bare a-InGaZnO$_4$, surface Zn atom (bonded to 3 O, and to O of the adsorbate; 1.6 Å below the adsorbate-free surface's top heavy atom) beside reacted acetic acid (split into C2H3O2 (on In and Zn) and H (on O)), coverage 0.86 × 10¹⁴ cm⁻² | PBEsol ΔSCF on r²SCAN+rVV10 geometries (remark: its lab check passed, but had no case like this; one small patch, and a learned potential made the glass; other products may be lower) | Zn 2p3/2 chemical shift referenced to the substrate's own Zn 2p3/2 line: 0.52 eV